| Formula | Space group | System | Functional | Remark | Result |
|---|---|---|---|---|---|
| tetragonal Sr2Cu2CdO2S2 | I4/mmm | - | HISS | - | calculated lowest direct bandgap 2.856 eV |
| cubic MnPt2Ga | Fm-3m | - | PBEsol | - | frequency of the lowest Γ-point optical mode (negative values denote imaginary frequencies) 76.35 cm^-1 |
| FeB-type TiSi | Pnma | biaxially strained by +1% in the (001) plane, cell otherwise fixed | HSE06 | - | D(E) averaged from about 0.2 eV below to about 0.2 eV above EF 0.185 states/eV per atom |
| monoclinic LuAlNb2O8 | Cm | - | r2SCAN+D3(BJ) | doubtful | hole conductivity effective mass (directional harmonic mean) 5.046 m0 |
| hexagonal TiCu2Ga | P6_3/mmc | - | PBEsol | - | E_f -0.25 eV/atom |
| cubic Ba2MgSbO6 | Fm-3m | - | PBEsol | - | Voigt-Reuss-Hill Poisson ratio ν_VRH 0.275; longitudinal sound velocity vl (polycrystalline) 5.687 km/s; aggregate shear-wave velocity VS 3.167 km/s; Debye temperature derived from elastic moduli 440.1 K |
| beta-GaS | P63/mmc | +1% uniaxial strain along [11-20] | SevenNet-0+D3(BJ) (machine-learned potential) | - | strain energy per atom 0.456 meV atom⁻¹; applied uniaxial stress (σ > 0 for tension) 0.685 GPa |
| tetragonal Zr8AlIn | P4/m | - | r2SCAN | - | volume per atom 22.2 Å³/atom |
| LaAgCdP2 | P3m1 | - | SCAN | - | volume per atom 22.4 Å³/atom |
| monoclinic InGaB2N3Sb | Cm | - | r2SCAN | - | frequency of the lowest Γ-point optical mode (negative values denote imaginary frequencies) 32.84 cm^-1 |
| monoclinic TiNbCo2NiAl | C2/m | - | LDA | doubtful: it includes the strain energy of another functional's geometry | E_f -0.38 eV/atom |
| CaSn2Te3 | P-3m1 | - | PET-OMat-S (machine-learned potential) | - | E_f -0.72 eV/atom |
| BSiPN4 | R3 | - | HSE06 | - | calculated lowest direct bandgap 6.134 eV |
| tetragonal Co2IrSi3 | P4/mmm | - | LAK | - | D(E) averaged from about 0.2 eV below to about 0.2 eV above EF 0.612 states/eV per atom |
| tetragonal KBe4Sb3 | P4/mmm | - | LDA | doubtful: the gap is so narrow that the bands may be crossed or inverted | calculated lowest direct bandgap 0.057 eV |
| orthorhombic TaRuRhCu | Pmmm | - | HSE06 | - | E_f -0.38 eV/atom |
| stannite-type Cu2CdSiTe4 | - | biaxially strained by +1.5% in the (001) plane, cell otherwise fixed | HSE06 | - | nearest-neighbor distance averaged over all atoms 2.613 Å; minimum distance from Si to its nearest neighbors 2.555 Å; maximum distance from Si to its first-shell neighbors 2.555 Å |
| FeAu5 | Cmmm | - | r2SCAN+rVV10 | - | total magnetic moment per atom 0.56 Bohr magnetons per atom |
| MnFe2Ni | I4/mmm | +2% biaxial strain in the (001) plane | PBEsol+SOC | doubtful | total magnetic moment per atom 0.51 Bohr magnetons per atom |
| Ba2AuAs | Fm-3m | on the lattice of Ba2AuSb | HISS+SOC | - | calculated band gap 1.00 eV |
| cubic Cr2Pt | Fd-3m | - | LDA | - | Voigt-Reuss-Hill Poisson ratio ν_VRH 0.362; longitudinal sound velocity vl (polycrystalline) 5.591 km/s; aggregate shear-wave velocity VS 2.603 km/s; Debye temperature derived from elastic moduli 379.9 K |
| orthorhombic Ga5N4P | Imm2 | - | GFN1-xTB (tight binding) | - | volume per atom 14.7 Å³/atom |
| Ga5Al3Sb8 | P3m1 | - | PBEsol | - | Voigt–Reuss–Hill shear modulus 29.85 GPa; Young's modulus (Voigt–Reuss–Hill average) 75.28 GPa; c11 97.00 GPa; c12 34.85 GPa; c13 24.04 GPa |
| tetragonal SnGe3Pb6 | I-4m2 | - | vdW-DF2 | - | volume per atom 41.1 Å³/atom |